Computed values

With SevenNet-l3i5 (machine-learned potential), we obtain for Pb incorporated on the Sc sublattice (site 2 of 2) in Y3Sc2AlN6 [#156] (on 1 of 6 sublattice sites) a substitution energy of 6.1 eV.